DFT results

adsorbed CHCCHCCH on Mo(110) / RPBE//rev-vdW-DF2 (remark: the same calculation in rev-vdW-DF2 missed its lab check) / ΔE<sub>form</sub> (ref. CH<sub>4</sub>(g) and H<sub>2</sub>(g)) 5.10 eV
(010) 180° DW in polar Pca21-phase Hf<sub>0.5</sub>Zr<sub>0.5</sub>O<sub>2</sub>, with the tetragonal pattern reversed and the polar layers shifted by half a cell, cations ordered in planes that alternate along c, at +1% biaxial strain across the polar axis / DFT (PBEsol) (remark: not checked against measurements) / areal energy density of the domain wall 362 mJ/m² / wall-migration barrier for the entire wall advancing one step, each O staying in its own cation tetrahedron 264.3 mJ/m² / change of P across the DW, with O remaining inside its cation tetrahedron 101.8 μC/cm²
reaction Rh(cod)(Cp)* → Rh(cod)* + (Cp)* on Rh(111) precovered with 5.1 H per nm², 1.57 nm² cell, cod: 1,5-cyclooctadiene / r²SCAN+rVV10//rev-vdW-DF2 (remark: the same calculation in rev-vdW-DF2 missed its lab check on clean surfaces' barriers; the path may rise further; any barrier to entering the layer is left out; only an estimate, as no saddle converged; the slab's lower magnetic state isn't used) / saddle-point energy with respect to the gaseous reactant -1.34 eV
α-cristobalite SiO2(101) with 4.9 single silanols per nm², reaction O-Hf(OMe)3* + H2S → O-Hf(OMe)2(SH)* + MeOH (co-reactant's ligand exchange; following O-H* + Hf(OMe)4 → O-Hf(OMe)3* + MeOH; the grafted Hf is bonded to one O and one OH of the surface), 1.63 nm² cell / ωB97M-V//r²SCAN+rVV10 (remark: not checked against measurements) / ΔE<sub>ads</sub> before reaction (negative if bound) -0.45 eV / reaction energy after desorption of the gaseous product, relative to the separated reactants 0.29 eV / reaction energy from separated reactants to adsorbed products, before desorption -0.59 eV / desorption energy of the gaseous product 0.88 eV
hexagonal AlN (aluminum nitride) (#186), (10-10) cleavage with N occupying interstitial sites on the fracture plane, wurtzite structure, 1.62 N per nm² or 1 per 4 primitive cells of the plane, neutral cell, cut between atomic planes 1.79 Å apart, with Al and N outermost on both sides, with N on the relaxed surface after cleaving / r2SCAN meta-GGA / q<sub>Bader</sub>(N) -0.76 e / d<sub>min</sub>(N-N) 1.474 Å / N height above the topmost host atom 1.30 Å / magnetic moment on the N atom 0.60 Bohr magnetons
gas-phase reaction Rh(C5Me5)(chd) + NH3 → Rh(NH2)(chd) + C5Me5H, chd: 1,3-cyclohexadiene / PBE0-D3(BJ) (remark: not checked against measurements) / ΔH_298K for the reaction 205.4 kJ/mol / entropy of reaction, ΔS<sub>rxn</sub> (T = 298 K, P = 1 bar) 46 J/(mol K)
H/Si(100)-(2×1) at one H per dimer atom, reaction Ge2H6 → GeH2(GeH3)* + H* (opening one of the surface's Si-Si bonds), 1.18 nm² supercell, gas pressure 10 Pa / transition-state theory on HSE06-D3(BJ)//r²SCAN+rVV10 (remark: r2SCAN+rVV10 missed its lab check on sticking probabilities) / log10 of net reaction events per site per second at 150 °C, disregarding competing reactions -19.5 / log10 of net reaction events per site per second at 250 °C, disregarding competing reactions -15.6 / log10 of net reaction events per site per second at 350 °C, disregarding competing reactions -12.9 / log10 of net reaction events per site per second at 450 °C, disregarding competing reactions -10.9
gas-phase ion-pair formation e⁻ + TiCp(NH2)3 → Ti(NH2)3⁺ + Cp⁻ + e⁻ / r²SCAN-D4//ωB97X-D3(BJ) (remark: not checked against measurements) / reaction threshold energy from thermochemistry at 0 K 7.82 eV
tin-doped R3m InGaZnO<sub>4</sub> with a dopant concentration of 3.1×10²¹ cm⁻³ (25% of the gallium sites), crystalline, Ga and Zn in distinct layers, ordered neutral dopants, lattice constants fixed at pristine r2SCAN values, SOC neglected / HSE06 on r²SCAN geometries (remark: this method missed its lab check) / computed Δ(E<sub>C</sub> − E<sub>V</sub>) on doping for the host-like band edges -0.561 eV
the gas-phase dissociative electron attachment e⁻ + In(C5Me5) → In⁻ + C5Me5 / ωB97M-V//ωB97X-D3(BJ) (remark: not checked against measurements; an atom's spin-orbit lowering may be too small) / reaction threshold energy from thermochemistry at 0 K 2.59 eV
the gas-phase dissociative electron attachment e⁻ + InHEt → InH⁻ + C2H5 / PBE0-D3(BJ)//ωB97X-D3(BJ) (remark: not checked against measurements) / reaction threshold energy from thermochemistry at 0 K 0.55 eV
hydrogenated amorphous SiCN with 39 atomic percent hydrogen (simulated as Si<sub>36</sub>N<sub>22</sub>C<sub>28</sub>H<sub>54</sub>), reaction Si-N + HBr → Si-Br + H-N of one molecule with one Si-N bond, at a representative 1.76 Å Si–N bond, attacked Si coordinated by 1 H, 1 N and 2 C, leaving N by 3 Si at 106° and 117° to the bond / r²SCAN+rVV10 (remark: this method missed its lab check on reaction energies; the glass is a bond-switching model) / ΔE<sub>rxn</sub> (vs. free molecule + empty glass, negative = favourable) -0.99 eV
SiH<sub>3</sub>F* → SiH<sub>3</sub>* + F* on the Si-terminated Mo<sub>5</sub>Si<sub>3</sub>(110) surface / rev-vdW-DF2 (remark: not checked against measurements) / reaction energy at infinite separation of the adsorbed species -0.12 eV
cubic Ag<sub>2</sub>ScAl (#225), (110) single crystal, in-plane transport perpendicular to [1-10], fully diffuse surface scattering (p = 0) / r²SCAN + a Boltzmann size-effect model (remark: not checked against measurements; its bulk resistivity comes from a calculation that missed its lab check) / resistivity of a 5 nm wide square wire at 295 K 34.1 μΩ·cm / resistivity of a 10 nm wide square wire at 295 K 25.8 μΩ·cm / resistivity of a 20 nm wide square wire at 295 K 21.5 μΩ·cm
gas-phase dissociation HfCpF⁺ → HfF + Cp⁺ / ωB97M-V//ωB97X-D3(BJ) (remark: not checked against measurements) / dissociation energy (T = 0 K) 6.06 eV
Ti3SiC2 (P63/mmc), W migration by the vacancy mechanism, on Si's site, paired with a vacancy of Si / r2SCAN meta-GGA (remark: not checked against measurements) / impurity–vacancy binding energy (positive if attractive) -0.05 eV